Simulation summary

According to r²SCAN shifted to the HSE06 gap, LaAg2BiS4 (space group P2/m) has a RI (long-wavelength limit) of 3.10, an optical dielectric constant of 9.59, a RI at 589 nm of 3.63, a long-wavelength Δn of 0.232, a Δn at 589 nm of 0.351 and an E_onset (direct absorption, α = 1/μm) of 2.18 eV.
According to r²SCAN shifted to the HSE06 gap, sodalite-type Li₄Be₃(PO₄)₃Br has a RI (long-wavelength limit) of 1.58, an optical dielectric constant of 2.49, a RI at 589 nm of 1.59, a Vd of 75, an E_onset (direct absorption, α = 1/μm) of 7.52 eV and a computed E_onset − Eg of 0.02 eV.